MgCp2 adsorbed on bare AlN(10-10), coverage 1.08 per nm², intact
functional: r2SCAN+rVV10
remark: partly dissociated, with a bond stretched by over 18%
E$_{def}$(surface): 1.12 eV
adsorbate strain energy (distortion/interaction analysis): 2.54 eV
interaction energy of the deformed adsorbate and surface: -7.10 eV
nonlocal correlation contribution to the adsorption energy (dispersion): -0.76 eV

C$_2$H$_5$(ads) on clean Cu(111), undissociated, 1.14 molecules/nm²
functional: r2SCAN+rVV10
E$_{def}$(surface): 0.06 eV
adsorbate strain energy (distortion/interaction analysis): 0.53 eV
interaction energy of the deformed adsorbate and surface: -1.98 eV
nonlocal correlation contribution to the adsorption energy (dispersion): -0.27 eV

H2O2 adsorbed on bare W(110), coverage 0.88 per nm², intact
functional: r2SCAN+rVV10
remark: at best metastable, as a reacted form is lower in r2SCAN+rVV10
E$_{def}$(surface): 0.08 eV
adsorbate strain energy (distortion/interaction analysis): 0.04 eV
interaction energy of the deformed adsorbate and surface: -1.14 eV
nonlocal correlation contribution to the adsorption energy (dispersion): -0.20 eV
adsorption-induced change in zero-point energy: 0.00 eV
largest harmonic wavenumber of the adsorbed species: 3626 1/cm

O$_3$ on chlorinated monoclinic HfO$_2$($\bar{1}$11) with 2.3 terminal and 6.9 bridging Cl per nm², undissociated, 0.76 molecules/nm²
functional: r2SCAN+rVV10
remark: at best metastable, as a reacted form is lower in r2SCAN+rVV10
E$_{def}$(surface): 0.01 eV
adsorbate strain energy (distortion/interaction analysis): 0.00 eV
interaction energy of the deformed adsorbate and surface: -0.28 eV
nonlocal correlation contribution to the adsorption energy (dispersion): -0.15 eV
adsorption-induced change in zero-point energy: 0.03 eV
largest harmonic wavenumber of the adsorbed species: 1226 1/cm

AlCl₃ adsorbed on H-terminated Si(111), with one H on each top Si atom, coverage 0.87 per nm², intact
functional: r2SCAN+rVV10
E$_{def}$(surface): 0.07 eV
adsorbate strain energy (distortion/interaction analysis): 0.15 eV
interaction energy of the deformed adsorbate and surface: -0.84 eV
nonlocal correlation contribution to the adsorption energy (dispersion): -0.26 eV
adsorption-induced change in zero-point energy: 0.02 eV
largest harmonic wavenumber of the adsorbed species: 581 1/cm

OH adsorbed on bare Al(111), coverage 0.91 per nm², intact
functional: r2SCAN+rVV10
E$_{def}$(surface): 0.10 eV
adsorbate strain energy (distortion/interaction analysis): 0.01 eV
interaction energy of the deformed adsorbate and surface: -4.05 eV
nonlocal correlation contribution to the adsorption energy (dispersion): -0.10 eV
adsorption-induced change in zero-point energy: 0.12 eV
largest harmonic wavenumber of the adsorbed species: 3646 1/cm

Si(nPr)(OMe)3 adsorbed on Si0.5Ge0.5(100)-(2×1), with one H on each dimer atom, undissociated, 0.41 molecules/nm²
functional: r2SCAN+rVV10
remark: one random arrangement of the alloy
E$_{def}$(surface): 0.01 eV
adsorbate strain energy (distortion/interaction analysis): 0.02 eV
interaction energy of the deformed adsorbate and surface: -0.53 eV
nonlocal correlation contribution to the adsorption energy (dispersion): -0.38 eV

PhSH adsorbed on bare θ-TaN(0001), ending in Ta, undissociated, 1.12 molecules/nm²
functional: r2SCAN+rVV10
remark: the surface is metastable, as it has a lower form; at best metastable, as a reacted form is lower in r2SCAN+rVV10
E$_{def}$(surface): 0.26 eV
adsorbate strain energy (distortion/interaction analysis): 4.77 eV
interaction energy of the deformed adsorbate and surface: -10.10 eV
nonlocal correlation contribution to the adsorption energy (dispersion): -0.89 eV